Calculated properties

With LDA, we obtain for Mo4SSe4Te3 [Pm, No. 6] (remark: doubtful: it includes the strain energy of another functional's geometry) an E_form of -0.56 eV per atom.
With MACE-MPA-0 (machine-learned potential), we obtain for the (11-20) surface of Cd2Zn3Se2Te3 [R3m] (6.6 Å film) a γ_surf of 0.20 J/m².
With HSE06@PBE, we obtain for Na5Cl3I2 [C2/m, No. 12] a theoretical minimum direct band gap of 4.422 eV.
With r2SCAN, we obtain for a two-dimensional crystal of GaSe [C2/m, No. 12] (layer number N = 1) an electron affinity (EA) of 3.46 eV. Measurements on GaSe (phase not stated) find an electron affinity of 3.35 eV.
With MACE-MPA-0 (machine-learned potential), we obtain for a neutral Ga vacancy in GaP [R-3m] (28-atom cell, Ga-rich) an energy of formation of 2.25 eV.
Calculations on Y substituting for Ba (5-fold site) in Ba2S3 [I41md] (25% Y) with PBE yield a unit-cell parameter c of 15.36 angstrom, an average distance from the impurity site to the 5 nearest atoms of 2.822 angstrom and a per-atom volume change ΔV/V_0 of -7.537 %.
With PET-OMat-S (machine-learned potential), we obtain for Cs2ZnCl4 [P21/m, No. 11] an E_form of -1.87 eV per atom. In experiments on Cs2ZnCl4 (Pnma), the formation enthalpy is -1340.5 kJ/mol (298.2 K, solution calorimetry).
Calculations on lead incorporated on the lithium sublattice (site 1 of 2) in NaAg3Li4S4 [P-43m, No. 215] (12.5% Pb doping) with HSE06 (remark: doubtful) yield a total spin moment per cell of 0.499 Bohr magnetons and a maximum site-projected spin moment of 0.161 Bohr magnetons.
Calculations on the neutral arsenic vacancy (site 2 of 2) in Ga3PAs2 [P3m1, No. 156] (relative to the pure elements, supercell of 24 atoms) with MACE-MPA-0+D3(BJ) (machine-learned potential) yield an energy of formation of 2.71 eV.
Calculations on Ge4Si3C [Pm, No. 6] with GFN1-xTB (tight binding) (remark: doubtful: it relaxed to a cell whose proportions differ from the given one's by over 8%) yield an electronic DOS in a window of about ±0.4 eV centered on the Fermi energy of 0.480 states/eV per atom.
With PBE, we obtain for the (110) surface plane of Mg2CdZnO4 [P4mm, No. 99] (11.1 Å thick layer) a mean NN distance of 2.107 angstrom, a film thickness (nucleus to nucleus) of 9.442 angstrom and a shortest interatomic distance d_min of 1.996 angstrom.
Calculations on a neutral Si vacancy (site 5 of 5) in Si5C3Ge2 [Cm] (30-atom cell) with PBEsol (remark: doubtful: the average over energy may be far from the value at the Fermi level itself, and can even change the other way) yield an electronic DOS in a window of about ±0.4 eV centered on the Fermi energy of 0.139 states/eV per atom.
Calculations on the (010) surface plane of Ge2Sc2Se2Te3 [Cm, No. 8] (8.5 Å thick layer) with PBEsol yield an electron affinity (EA) of 3.89 eV.
Calculations on arsenic incorporated on the carbon sublattice in zinc-blende GeC [F-43m, No. 216] (1 out of 16) with SevenNet-0 (machine-learned potential) yield a substitution energy E_sub of 0.78 eV.
Calculations on the (10-10) surface of w-BN [P63mc] (8.8 Å film) with PW91 yield an E_vac − E_VBM of 6.42 eV.
Calculations on selenium incorporated on the phosphorus sublattice in Sc2PBr3 [P4/mmm, No. 123] (1 out of 4) with PET-OMAD-S (machine-learned potential) yield a substitution energy E_sub of -1.67 eV.
With PBEsol+D3(BJ), we obtain for the (11-20) surface plane of ZnSiN2 [P3m1, No. 156] (7.6 Å thick layer) (remark: doubtful: it includes the strain energy of another functional's geometry) a γ_surf of 1.77 J/m².
Calculations on a neutral Se-on-Hg antisite in Cd2HgS2Se [P3m1] (under +1.6% of biaxial strain in the (0001) plane (on the ordered crystal's own axes), 24-atom cell) with PBE+D3 yield a theoretical max. energy gap near E_F of 0.283 eV and a theoretical energy gap between occupied and unoccupied states of 0.283 eV.
With PBEsol, we obtain for Ga3Al2P5 [Cm] a hole effective mass (harmonic mean over directions) of 0.258 m0.
Calculations on a sheet of HfPt2S6 [P-31m] (2 layers) with r2SCAN+D3(BJ) yield a cleavage energy E_cl of 0.33 J/m².
Calculations on the (10-10) surface plane of InGaBiI [P63mc, No. 186] (4.4 Å thick layer) with PBE yield a mean NN distance of 2.866 angstrom, a film thickness (nucleus to nucleus) of 3.414 angstrom and a shortest interatomic distance d_min of 2.816 angstrom.
Calculations on the (001) surface plane of ZrOS [P213, No. 198] (5.7 Å thick layer) with PBEsol yield an E_vac − E_VBM of 5.48 eV.
Calculations on gallium incorporated on the tin sublattice in TiSnS4 [P3m1, No. 156] (1 out of 4) with LDA yield a theoretical energy gap between occupied and unoccupied states of 0.000 eV.
With PBEsol, we obtain for a neutral Sb-on-Ga antisite in GaBAsSb [R3m] (28-atom cell) a mean radial displacement of the defect's first coordination shell (positive outward) of 0.230 angstrom and a maximum change in position of a host atom of 0.374 angstrom.
With HSE06, we obtain for the (0001) surface plane of beta-Si3N4 [P63/m, No. 176] (4.4 Å thick layer) an electron affinity (EA) of 4.24 eV. Experiment gives Si3N4 (amorphous) an electron affinity of 2 eV.
With rVV10, we obtain for Sb substituting for Pb in beta-PbO [Pbcm] (1 in 16) a cell length a of 5.873 angstrom, a unit-cell edge length b of 5.535 angstrom, a unit-cell parameter c of 4.851 angstrom, an average distance from the impurity site to the 4 nearest atoms of 2.165 angstrom and a per-atom volume change ΔV/V_0 of -1.462 %.
With HSE06, we obtain for the (11-20) surface plane of CsRbTiF6 [P3m1, No. 156] (9.1 Å thick layer) a theoretical energy gap of 6.53 eV.
With PET-OMAD-S+D3(BJ) (machine-learned potential), we obtain for a neutral Cu interstitial in InGa2As3 [P3m1] (24-atom cell, from the pure elements) an energy of formation of 1.16 eV.
Calculations on the neutral oxygen vacancy (site 5 of 5) in Y2GeSiO7 [Cm, No. 8] (relative to the pure elements, supercell of 33 atoms) with PBEsol (remark: doubtful: it includes the strain energy of another functional's geometry) yield an energy of formation of 6.16 eV.
With PBEsol, we obtain for ZrTi2NbN4 [R3m, No. 160] an electronic DOS in a window of about ±0.2 eV centered on the Fermi energy of 0.395 states/eV per atom, a polycrystalline shear modulus in the Voigt-Reuss-Hill approximation of 172.0 GPa, a modulus of elasticity (Hill average) of 432.5 GPa, a C11 of 503.9 GPa, a C12 of 166.4 GPa and a C13 of 212.5 GPa.
With r2SCAN+rVV10, we obtain for a two-dimensional crystal of BiI3-type FeCl3 (3-layer stack) (remark: not the ground state) an E_vac − E_VBM of 7.88 eV.
With PBEsol, we obtain for the (001) surface plane of CoPdSi2 [P21, No. 4] (9.2 Å thick layer) a γ_surf of 1.52 J/m².